Simulation summary

Ga2I3Br (space group C2) by HSE06+D3(BJ) => average electron effective mass 0.33 m_0
VMnIrNi (space group #47), -2% strain applied along the [100] axis by r²SCAN (remark: doubtful) => total magnetic moment per atom 0.61 μB/atom
In2AlNAs2 (space group I-4m2), +1% biaxial strain in the (001) plane by MS1 => volume per atom 22.2 A^3/atom
In2Al5As4Sb3 (space group R3m), on the lattice of Ga2Al5As4Sb3 by r²SCAN => avg. NN distance rNN 2.488 Å, mean distance between the indium site and the 4 closest atoms 2.657 Å
tellurium disulfide (TeS2) (space group #5), at 2 gigapascals by r²SCANh => calculated band-gap energy 1.62 eV
Sn2C (space group #225) by PBEsol+SOC (remark: without LO-TO splitting) => top zone-centre optical mode 123 cm⁻¹
InAlGe2 (space group P4/mmm) by rev-vdW-DF2 => enthalpy of formation 0.15 eV per atom
Hf4CN3 (space group #47) by r²SCAN => density of states N(E) averaged over approximately EF ± 0.2 eV 0.280 states/eV per atom
MgZn2Se3 (space group #156) by PET-OMat-S (machine-learned potential) => G_Hill 22.46 GPa, Young's modulus E in the Hill approximation 58.80 GPa, single-crystal elastic constant C11 86.95 GPa, single-crystal elastic constant C12 35.58 GPa, single-crystal elastic constant C13 30.40 GPa, single-crystal elastic constant C33 94.55 GPa
CsClF6 (space group #166) by HSE => lowest optical phonon frequency at Γ (imaginary shown as negative) 32.65 cm⁻¹
MgInGa4S8 (space group #216), -3% strain applied along the [111] axis by CHGNet 0.3.0 (machine-learned potential) => lowest optical phonon frequency at Γ (imaginary shown as negative) -25.46 cm⁻¹
Sb3AsO4F4 (space group #1) by r²SCAN+D3(BJ)-ATM => calculated min. direct gap 4.101 eV
IrInS (space group #31) by SOGGA (remark: doubtful) => static εr 32.1
AlIn4P4Sb (space group #1) by HISS => calculated Vickers hardness (empirical relation) 5.860 GPa, polycrystalline longitudinal sound velocity 5.132 km/s, aggregate shear-wave velocity VS 2.864 km/s, Debye temperature from elastic constants 321.7 K
MgCd3S4 (space group #156) by PET-OMat-S (machine-learned potential) (remark: without LO-TO splitting) => top zone-centre optical mode 346 cm⁻¹
Fr2CuCl5 (space group #123) by r²SCAN => D_calc 4.125 g/cm^3, avg. NN distance rNN 2.666 Å, unit-cell parameter a 7.324 Å, unit cell dimension c 5.154 Å, average Cl-site bond length (first coordination sphere) 2.383 Å